Computed values

[r²SCAN+rVV10] CrV2WN4 (space group P-6m2), neutral missing vanadium atom (Va(V)), 32 atoms/cell (remark: doubtful): density of states within about 0.4 eV of the Fermi energy = 0.319 states/eV per atom, spin polarization near the Fermi level = -9.22 %, total spin magnetic moment of the cell = 0.146 Bohr magnetons, highest spin magnetic moment among all atomic sites = 1.831 Bohr magnetons